Calculated properties

- Ru(0001)-p(2×2)-O (θ = 1/4, hcp sites), surface Ru atom (bonded to H and 9 Ru; 1.2 Å below the adsorbate-free surface's top heavy atom; one of 2 alike) beside reacted GaEt3 (split into C4H10Ga (on Ru) and C2H5 (on Ru)), areal coverage of 0.99 per square nanometer: r2SCAN on r2SCAN+rVV10 geometries (remark: other products may be lower) Ru Bader charge (ground state) 0.03 e, q_Bader(Ru) with the core hole (hole charge included) -0.25 e